Calculated properties

compound; space group; system; experiment; method; remark; result
LaCmBr3Cl3; P-6; +3% uniaxial strain along [11-20]; -; HSE06+BSE; doubtful; "binding energy Eb of the lowest-energy direct exciton 0.975 eV; photon energy of the first optically allowed exciton resonance 4.159 eV; n at 589 nm including e–h interaction 2.060"
PNO2F6; C2/m; at 1 GPa; -; mTASK; -; computed band gap 4.80 eV
GaNaAs; C2/m; -; -; PET-MAD-S 1.6 (machine-learned potential); -; mean atomic volume 21.9 Å3/atom
MnPtCuAl; F-43m; spins parallel; -; r²SCAN; -; "density of electronic states g(E) within roughly 0.4 eV on either side of the Fermi level 0.384 states/eV per atom; spin polarization near EF -15.22 %; maximum local spin moment 3.916 μB"
alpha-RuI3; R-3; -; RuI3 (phase not stated): formation enthalpy = -65.7 kJ/mol, or -0.17 eV/atom (298 K); r2SCAN+rVV10; -; ΔEf -0.44 eV/atom
LiLuPdGe; F-43m; -; -; MS1; -; ΔEf -0.78 eV/atom
Sb2Se2Te; R-3m; at 0.5 GPa; -; rVV10; doubtful: the gap is so narrow that the bands may be crossed or inverted; computed band gap 0.10 eV
ZrAu3S4; P-43m; -; -; GGA-PBEsol; -; computed band gap 0.00 eV
Ni6N; P-31m; -; -; GGA-PBEsol; -; computed band gap 0.00 eV
TlPbI2Br; Pmmm; -; -; GGA-PBEsol; -; harmonic average of the effective mass of holes over crystal directions 0.313 m_0
B8 MgTe; -; +2% uniaxial strain along [11-20], other dimensions held; unstrained MgTe (phase not stated): band gap = 3.49 eV; r²SCAN; -; computed band gap 1.32 eV
AlZn2V5; I4/mmm; -; -; r²SCAN; doubtful: the cell is unstable against strain in DFT; "C11 179.5 GPa; C12 200.5 GPa; C13 107.0 GPa; C33 281.0 GPa; C44 99.09 GPa"
AgCoY2O6; R-3; -; -; r²SCAN; doubtful; maximum local spin moment 0.664 μB
MoSeTe; Cm; -; -; r2SCAN+rVV10; -; mean atomic volume 23.3 Å3/atom
VFe2Pt2; C2/m; +2% uniaxial strain along [010], other dimensions held; -; GGA-PBEsol; doubtful; "density of electronic states g(E) within roughly 0.2 eV on either side of the Fermi level 1.028 states/eV per atom; spin polarization near EF -28.78 %; maximum local spin moment 2.581 μB; elastic strain energy 4.466 meV atom⁻¹; σ_uniaxial (tensile > 0) 5.395 GPa"
Sn2WZrS8; C2/m; -; -; PET-OMAD-S (machine-learned potential); -; mean atomic volume 22.7 Å3/atom
MnNbC; P-62m; -; -; PET-OMat-S (machine-learned potential); without LO-TO splitting; highest-frequency Γ mode without LO–TO splitting 495 cm-1
Fe3RhPt2; P3m1; -; -; HSE; -; ΔEf -0.11 eV/atom
Sn7STe6; C2/m; -; -; PET-OMAD-S (machine-learned potential); -; compression modulus 45 GPa
MgLi4P2; R-3m; -; -; GGA-PBEsol; -; mean atomic volume 18.7 Å3/atom
Al3Ru7; C2/m; on the lattice of Ru7Ga3; -; r²SCAN; -; "nearest-neighbor distance averaged over all atoms 2.559 Å; average Al-site bond length (first coordination sphere) 2.754 Å"
Zn4HgS2Te3; Cm; -; -; MACE-MPA-0 (machine-learned potential); -; lowest optical phonon frequency at Γ (imaginary shown as negative) 24.98 cm-1
Ba2PtCuAl4; Amm2; -; -; SevenNet-l3i5 (machine-learned potential); -; lowest optical phonon frequency at Γ (imaginary shown as negative) 47.81 cm-1
CrAg3; Pm-3m; -; -; r²SCAN; -; ΔEf 0.16 eV/atom